{"compound": "YAG (YAG)", "system": "interstitial lithium (Li_i)", "method": "r2SCAN meta-GGA", "Bader charge on Li for defect charge state q = +1 [e]": 0.86}
{"compound": "PZT 50/50 (Pb2ZrTiO6)", "space_group": "No. 160", "system": "interstitial lithium (Li_i)", "method": "r2SCAN meta-GGA", "Bader charge on Li for defect charge state q = +1 [e]": 0.87}